[PBEsol] AgCuS4Tl2 (I-42m, No. 121), (001)-plane biaxial strain: +3.6%: energy relative to the unstrained cell = 8.561 meV/atom, mean in-plane stress, positive in tension = 1.611 GPa
[vdW-DF3-opt2] MgSn3 (Pm-3m, No. 221) (remark: doubtful): density of states within about 0.2 eV of the Fermi level = 0.539 states/eV per atom, mean Fermi velocity = 7.740 10⁵ m/s
[PBEsol] B2S6SnTi (R-3, No. 148), (0001)-plane biaxial strain: +1%: energy relative to the unstrained cell = 1.338 meV/atom, mean in-plane stress, positive in tension = 1.105 GPa
[r2SCAN] ordered MgSe0.75Te0.25 (Cm, No. 8): highest zone-centre vibration of the computed cell = 308.9 cm⁻¹
[rVV10] Nb4C2SeSTe2 (Cm), +1.5% biaxial strain in the (100) plane, other dimensions held: lowest optical phonon at the zone centre (negative if imaginary) = 86.96 cm⁻¹
[BEEF-vdW] Ge2Si4Ti2W (C222, No. 21): density of states within about 0.2 eV of the Fermi level = 0.301 states/eV per atom
[PBEsol+DMFT] VInSbF6 (P3): calculated band gap = 3.00 eV
[BEEF-vdW] Mo2C (P-3m1): density of states within about 0.2 eV of the Fermi level = 0.505 states/eV per atom, mean Fermi velocity = 6.039 10⁵ m/s
[vdW-DF-C09] Ba2LuO6V (Fm-3m, No. 225): calculated smallest direct gap = 1.552 eV
[r2SCAN] Cu2IrZn (I4/mmm, No. 139): resistivity times mean free path, ρλ (in the basal plane) = 10.71 10⁻¹⁶ Ω m², resistivity times mean free path, ρλ (along c) = 9.823 10⁻¹⁶ Ω m²
[MACE-MPA-0 (machine-learned potential)] double perovskite Ba2BiErO6: volume = 16.3 Å³/atom
[PBEsol] CaLa2O6Sn (R3, No. 146): bulk modulus = 106 GPa
[PBEsol] Ca2NPSr (P4/mmm, No. 123): volume = 21.9 Å³/atom
[PBEsol] ScRhNiCd (F-43m): density of states within about 0.2 eV of the Fermi level = 0.588 states/eV per atom, mean Fermi velocity = 3.483 10⁵ m/s
[HSE06] Mg3Pb4S7 (R-3m, No. 166), +2.25% [0001] uniaxial strain: calculated smallest direct gap = 1.483 eV
[MACE-MPA-0 (machine-learned potential)] OSc2 (P63mc, No. 186): formation energy = -2.04 eV/atom
[TPSS] PPdSr (P63/mmc, No. 194): density of states within about 0.2 eV of the Fermi level = 0.590 states/eV per atom
[SevenNet-l3i5+D3(BJ) (machine-learned potential)] BCu2GaTe4 (I-4, No. 82), +1% [100] uniaxial strain: energy relative to the unstrained cell = 0.264 meV/atom, uniaxial stress, positive in tension = 0.381 GPa
[LAK] CGaTa2 (R3m, No. 160): density of states within about 0.2 eV of the Fermi level = 0.319 states/eV per atom, mean Fermi velocity = 5.985 10⁵ m/s
[rev-vdW-DF2] ZrPt2S2Se4 (C2/m): hole mass (harmonic mean over directions) = 0.484 m_e
[r2SCAN] ordered In0.75Ga0.25Sb (P-43m, No. 215): lowest optical phonon at the zone centre (negative if imaginary) = 41.66 cm⁻¹, mean lattice thermal conductivity at 300 K = 12.34 W/(m K), mean lattice thermal conductivity at 300 K with a single isotope of each element = 12.41 W/(m K)
[HSE06] Bi2Ca2O2Pb3 (P-4m2, No. 115) (remark: doubtful): calculated band gap = 0.28 eV
[HSE06] ordered In0.5Al1.5NAs (P3m1, No. 156), under 10 GPa pressure (remark: without LO-TO splitting): highest zone-center phonon frequency = 757 cm-1
[r2SCAN] Co2SbSiY (I4mm, No. 107): formation energy = -0.58 eV/atom
[PBEsol] Ir2RuW (P4/mmm, No. 123): density of states within about 0.2 eV of the Fermi level = 0.505 states/eV per atom, mean Fermi velocity = 5.423 10⁵ m/s, shear modulus (Hill average) = 237.2 GPa, Young's modulus (Hill average) = 587.0 GPa, elastic constant C11 = 601.0 GPa, elastic constant C12 = 265.9 GPa
[PBEsol] D1a Ni4W: lowest optical phonon at the zone centre (negative if imaginary) = 182.2 cm⁻¹
[HSE06] AlRhW2 (Pmm2, No. 25): density of states within about 0.2 eV of the Fermi level = 0.368 states/eV per atom, mean Fermi velocity = 4.937 10⁵ m/s
[HSEsol] AlN3SiZn (P21, No. 4): lowest optical phonon at the zone centre (negative if imaginary) = 160.5 cm⁻¹
[PET-MAD-S 1.6+D3(BJ) (machine-learned potential)] wurtzite MgTe, under 1 GPa pressure: mean lattice thermal conductivity at 300 K = 10.55 W/(m K), lattice thermal conductivity across the c axis at 300 K = 9.868 W/(m K), lattice thermal conductivity along the c axis at 300 K = 11.90 W/(m K), mean lattice thermal conductivity at 300 K with a single isotope of each element = 10.93 W/(m K)
[PBEsol] CdS (R3m, No. 160) (remark: doubtful): mean electronic relative permittivity = 6.296, long-wavelength refractive index (mean over directions) = 2.509; vs measured: CdS (P63mc): electronic permittivity 5.23; CdS (greenockite, P63mc): refractive index 2.506 (at 589 nm, anisotropic crystal)
[CHGNet 0.3.0 (machine-learned potential)] CrTi4 (I4/m, No. 87), (001)-plane biaxial strain: +3%: lowest optical phonon at the zone centre (negative if imaginary) = 73.14 cm⁻¹
[PBEsol] Al3Ni2 (Immm), +2% biaxial strain in the (100) plane: density of states within about 0.2 eV of the Fermi level = 0.437 states/eV per atom, energy relative to the unstrained cell = 7.571 meV/atom, mean in-plane stress, positive in tension = 4.490 GPa